Computed values

According to rev-vdW-DF2, the reaction CCH2CHCCCHCHC* + O* → CCHCHCCCHCHC* + OH* on Ir(100) (remark: a much lower path may exist) has a C-H distance in the transition state (breaking bond) of 1.25 Å, a H-O distance in the transition state (forming bond) of 1.42 Å, a magnitude of the transition state's imaginary frequency (rigid slab) of 842 cm-1, a net Bader charge on the adsorbate in the transition state of -1.33 e and a zero-point correction to the forward barrier of -0.12 eV.